We ran r2SCAN on As2 In3 P1 (Imm2) and found that its hole effective mass (harmonic mean over directions) is 0.103 m_0.

When Nb1 S2 Se2 Sn1 (Cm) is calculated with r2SCAN+rVV10, the calculated E_gap is 0.00 eV.

We ran PBEsol on neutral antisite niobium on the zirconium sublattice (site 2 of 2) in C4 Nb1 Zr3 (R-3m) (32 atoms/cell) and found that its mean outward displacement of first-shell atoms from the defect site is -0.051 angstrom and its maximum host-atom displacement is 0.051 angstrom.

When the (001) Nb1 Pt2 surface (Immm) (thickness t = 8.5 Å) is calculated with PBE, the vacuum work function is 5.23 eV.

When Al2 As1 P1 (P3m1) is calculated with HSE06, the calculated maximum gap around the Fermi energy is 2.522 eV and the calculated energy of the lowest unoccupied state relative to the highest occupied state is 2.522 eV.

When the (11-20) As1 In3 P2 surface (P3m1) (thickness t = 8.5 Å) is calculated with r2SCAN+D3(BJ) (remark: doubtful: it includes the strain energy of another functional's geometry), the E_surf is 0.77 J/m2.

We ran PBEsol on half-Heusler HfPdSn (F-43m) and found that its calculated maximum gap around the Fermi energy is 0.458 eV and its calculated energy of the lowest unoccupied state relative to the highest occupied state is 0.458 eV.

When B5 C1 La1 (P4mm) is calculated with PBEsol, the DOS near E_F (about ±0.4 eV) is 0.238 states/eV per atom.